compound & symmetry & system & functional & remark & result \\
\hline
ordered Ge0.9375Si0.0625 & #1 & neutral Ge monovacancy (site 11 of 15), 32-atom cell, Ge-rich & BEEF-vdW & doubtful: it includes the strain energy of another functional's geometry & defect formation enthalpy ΔHf 1.8 eV \\
YSc2Zn & P4mm & neutral Zn-on-Sc antisite (13-fold site), 32-atom cell, from the pure elements & PET-OMat-S (machine-learned potential) & - & defect formation enthalpy ΔHf -0.1 eV \\
RuTa5 & #123 & - & HSE & - & computed band gap 0.0 eV \\
CuPS & #62 & Te at the P position, 1 in 8 & HSE & - & D(E) averaged from about 0.4 eV below to about 0.4 eV above EF 0.083 states/eV per atom \\
GaFeGe(010) & #70 & 6.4 Å film & HSE & - & WF 3.9 eV \\
Al3ZnBa & #107 & - & r²SCAN & - & D(E) averaged from about 0.4 eV below to about 0.4 eV above EF 0.340 states/eV per atom \\
RuPt & R-3m & - & r2SCAN+rVV10 & - & D(E) averaged from about 0.2 eV below to about 0.2 eV above EF 1.350 states/eV per atom; average Fermi velocity 4.477 10⁵ m/s \\
AlAuS2(010) & #13 & 14.1 Å film & GGA-PBEsol & - & EA 4.2 eV \\
KCsNH5 & #8 & - & PET-MAD-S 1.6 (machine-learned potential) & - & average volume per atom 18 Å^3/atom \\
Hf3Ge & #1 & neutral Hf monovacancy (next to 4 Ge), 32-atom cell & r²SCAN & - & D(E) averaged from about 0.4 eV below to about 0.4 eV above EF 0.834 states/eV per atom \\
Zn2MgP2 & - & (11-20)-oriented film, about 8 Å thick (on the ordered crystal's own axes), with Cu for the outermost Zn & r²SCAN & - & WF 5.0 eV \\
InGeGaTe3 & #156 & - & PBEsol+SOC & - & D(E) averaged from about 0.4 eV below to about 0.4 eV above EF 0.390 states/eV per atom \\